triclinic VMoO6H in P1 was studied in r²SCAN, where its atomic volume equals 11.4 Å³/atom. BaPbHf2O6 in Imm2 was studied in HSE06, where its atomic volume equals 14.5 Å³/atom. Within r²SCAN, hexagonal Tl8Na in P6/mmm is found to have an atomic volume of 29.8 Å³/atom. NaGeAsTe3 in P3m1 was studied in r2SCAN+rVV10, where its atomic volume equals 27.7 Å³/atom.